When PtNbS2Se2 (space group P2/m) is calculated with PBE+D3(BJ), the average nearest-neighbor distance at the 6-coordinate Nb site is 2.515 Å.